First-principles data

CaIrO3-type Al2O3 (Cmcm) / r²SCAN / theoretical energy band gap 5.58 eV [experimental value: Al2O3 (phase not stated): band gap 9.0 eV (approximate)]
pyrochlore calcium pyroantimonate / DD-r2SCANH with spin-orbit coupling / theoretical energy band gap 2.55 eV [experimental value: Ca2Sb2O7 (weberite, Imma): band gap 3.9 eV]
monoclinic Au₃SbSe₄ (P2₁/m, #11) / r2SCAN+rVV10 (remark: without spin-orbit coupling) / theoretical energy band gap 0.12 eV
Bi3TeI3F4 (P3m1) / HSE06 / theoretical energy band gap 2.70 eV
CsBi2VO6 (Cc) / G0W0 with spin-orbit coupling / theoretical energy band gap 4.47 eV
orthorhombic Mg₃Ti₄O₈ (Immm, #71) / r2SCAN+U / theoretical energy band gap 0.00 eV
hexagonal MoAl₄C₃ (P6₃/mmc, #194) / r²SCAN / theoretical energy band gap 0.00 eV
Cs3GeTeS3 (C2/m) / r²SCAN / theoretical energy band gap 1.36 eV